DFT results

Compound; System; Functional; Remark; F passivation (binding) energy vs. interstitial F at 4.8 Å depth in Al₀.₂₅Ga₀.₇₅N, EF − E_VBM = 0 in Al₀.₂₅Ga₀.₇₅N, positive if bound [eV]
nitrogen dangling bond with two Ga neighbours and one Al neighbour plus an added F atom, near the interface of SiO₂ grown on the polar faces of Al₀.₂₅Ga₀.₇₅N; distance from interface 2 1.1 Å, within Al₀.₂₅Ga₀.₇₅N, (000-1) N-face in contact with SiO₂; r²SCAN; "one site in one model; the site was built around H, so may be tight; a lower structure may be missing; not checked against measurements"; 2.39